[r2SCAN+rVV10//rev-vdW-DF2] CH3Cl* on Cu(111) (remark: the same calculation in rev-vdW-DF2 missed its lab check): E_ads (negative if bound) = -0.46 eV, formation energy (gas-phase references: CH4, HCl, H2) = 0.49 eV
[HSE] BN [F-43m], C on N's site, charge 0, spin 1/2, about C3v symmetry, nucleus: N with 4 B at 1.56 to 1.59 Å, 2.5 Å from the atom with the most spin, mean of 3 alike: ¹⁴N Fermi contact hyperfine constant = 6.72 MHz, axial part b of the ¹⁴N hyperfine interaction (A∥ = a_iso + 2b) = 3.21 MHz, e²Qq/h (¹⁴N) = 0.31 MHz, η = 0.14, Voronoi spin population of the atom = 0.051 electrons, spin-up minus spin-down s occupation in the atom's PAW sphere = 0.003 electrons